crystal & space group & theory & result \\
\hline
Y3LaO8 & Cm & MACE-MPA-0 (machine-learned potential) & polycrystalline transverse sound velocity 3.083 km s⁻¹; Debye temperature ΘD from the average sound velocity 427.4 K \\
BiNb6Sb & Pm-3 & DFT (LDA) & polycrystalline transverse sound velocity 2.869 km s⁻¹; Debye temperature ΘD from the average sound velocity 365.4 K; E_mix (ref. Nb3Sb and Nb3Bi, both Pm-3n) 3.610 meV/atom \\